Calculated properties

compound	space group	system	functional	result
ZnInAlO4	Imma	-	MACE-MPA-0+D3(BJ) (machine-learned potential)	cell volume per atom 11.3 Å³ per atom
Sr4Pt3AuAs4	Pmm2	neutral As vacancy (site 3 of 4), 24-atom cell	DFT-PBEsol	average DOS within approximately ±0.4 eV of the Fermi level 0.458 states/eV per atom